Within HSE06 at r²SCAN's lattice, the N_Si-Zn_Si associate in diamond cubic silicon [Fd-3m, No. 227] (charge -1, C3v symmetry, local vibrational mode: the only one, 2-fold degenerate) is found to have a harmonic vibrational frequency (64-site supercell, single k-point) of 643 cm^-1.
Within PBEsol at r²SCAN's lattice, the C_Si-Na_i associate in alpha-quartz silicon dioxide [P3_221, No. 154] (charge 0, C1 symmetry, local vibrational mode: the 2nd highest of 2, in a phonon gap) (remark: its lab check passed, but had no case like this; may lie within the host's longitudinal optical band) is found to have a harm. freq. of 867 cm^-1.
The band of the antisymmetric N-H stretch of weakly hydrogen-bonded NH2 bonded to Si (one mode per cell) at the reacting site after the step N-H* + HfCp(NMe2)3 → N-Hf(C5H5)(NMe2)2* + HNMe2 on β-Si3N4(0001) with 6.0 NH2 and 6.0 NH per nm² (1.5 nm² cell) was studied in r²SCAN+rVV10 (remark: such values missed their lab check in r2SCAN+rVV10; the product may have lower forms), where its harm. freq. equals 3599 cm^-1 and its harmonic wavenumber ν̃ of the deuterated analogue (D instead of H) equals 2653 cm^-1.